Computed values

GW (G0W0 from PBEsol) predicts that lead orthostannate in I4/mmm, No. 139 (at a pressure of 12 GPa) has a calculated VBM–CBM gap of 2.7 eV. r2SCAN+rVV10 gives HfMoCN in P3m1 a calculated VBM–CBM gap of 0.0 eV.